Calculated properties

- V_O defect in the interface region of a-SiO2 on a-InGaZnO4, interface model 2, 1.8 Å into the amorphous SiO2 from interface 1, total charge +1, reaction: among the atoms of Si-H-Si, a step that breaks In-O, In-O, Zn-O, O-Si and Si-H and forms In-O, In-O, Si-Si and O-H: DFT (r2SCAN) (remark: one path at one site in one model; the products have a lower arrangement; not checked against measurements) E_FS − E_IS 1.78 eV
- a Si dangling bond (backed by two O and one Si) near the interface of SiO2 on Si(001) (model 2), 0.9 Å into the amorphous SiO2 from interface 1, total charge 0, reaction: Si• + HCl → Si-Cl + H: LC-ωPBE (remark: one path at one site in one model; not checked against measurements) E_FS − E_IS 0.12 eV
- AsGaIn≡As• near Al2O3 on As-terminated In0.5Ga0.5As(001), 1.3 Å into the In0.5Ga0.5As from interface 1, the upper As-terminated (001) face of In0.5Ga0.5As against Al2O3, total charge 0, reaction: As-H + H2O → As-OH + H2: r2SCAN+rVV10 (remark: one path at one site in one model; an end point may not be fully relaxed; the path dips below its end; not checked against measurements) E_FS − E_IS 0.43 eV